Computed values

[HSE06 on r²SCAN geometries] amorphous In-Zn mixed oxide with a molar In-to-Zn ratio of 1:3, O atom (bonded to 5 Zn; to 4 Zn without the defect; 3.18 Å from the defect) at interstitial H (charge -1; as H on metal; nearest metals Zn at 1.6 Å, In at 1.9 Å, Zn at 2.7 Å, Zn at 3.0 Å and Zn at 3.1 Å) (remark: such values missed their lab check; a learned potential made the glass; usually not the lowest form at this charge): ¹⁷O QCC (C_Q) = -2.59 MHz
[r²SCAN on HSE06 geometries] hexagonal lanthanum oxide, nearest-neighbor Ge_La–V_O pair, charge 0, spin 1/2, on the O site with 4 La at a mean 2.39 Å, about Cs symmetry, nucleus: La with 6 O at 2.32 to 2.84 Å, 3.91 Å from the atom with the most spin (remark: this charge is never the stable one; the isotropic part lacks core polarization): ¹³⁹La isotropic hyperfine coupling constant = 149 MHz, ¹³⁹La dipolar hyperfine term A_dip (A∥ = A_iso + 2A_dip) = 8.34 MHz